{"compound": "CaCoNiP2", "space_group": "I-4m2", "system": "+2.4% uniaxial strain along [001]", "method": "PBE", "net spin moment [μB per atom]": 0.18}
{"compound": "AsNiO₃", "space_group": "R-3c, #167", "method": "PBE", "remark": "not the ground state", "net spin moment [μB per atom]": 0.24}
{"compound": "MoVS₃Te", "space_group": "P3m1, #156", "method": "PBE+D3(BJ)", "net spin moment [μB per atom]": 0.11}
{"compound": "Sr2Sn2VO6", "space_group": "Cmce", "method": "r2SCAN", "net spin moment [μB per atom]": 0.00}
{"compound": "intermetallic FeCuPdNi", "space_group": "Pmm2, #25", "method": "PBE", "net spin moment [μB per atom]": 1.04}
{"compound": "intermetallic Fe₂PtNi", "space_group": "Pmmm, #47", "system": "(010) plane strained biaxially by -0.8%", "method": "PBEsol", "net spin moment [μB per atom]": 1.57}
{"compound": "CoPt2Ni9", "space_group": "Cmmm", "method": "PBE", "net spin moment [μB per atom]": 0.72}
{"compound": "ZrVN₂ (zirconium vanadium nitride)", "space_group": "Pmmm, #47", "method": "PBE", "net spin moment [μB per atom]": 0.00}
{"compound": "nickel (Ni)", "system": "(111) plane strained biaxially by -0.5%", "measured": "unstrained Ni (Fm-3m): saturation moment per atom 0.604 μB (extrapolated to 0 K)", "method": "PBE", "net spin moment [μB per atom]": 0.61}
{"compound": "Ti₂NbVO₈ (titanium niobium vanadium oxide)", "space_group": "Pmmm, #47", "method": "HSE06", "net spin moment [μB per atom]": 0.16}
{"compound": "HfTi₂VO₈ (hafnium titanium vanadium oxide)", "space_group": "Pm, #6", "system": "uniaxial [100] strain of +2.4%, laterally clamped", "method": "LDA", "net spin moment [μB per atom]": 0.08}
{"compound": "Cu₂ZnSiO₄", "space_group": "P-3m1, #164", "method": "PBEsol", "net spin moment [μB per atom]": 0.03}